Calculations on zirconium disulfide (P6_3mc) with optB88-vdW yield a stiffness matrix element C33 of 43.19 GPa and a stiffness matrix element C44 of 7.39 GPa.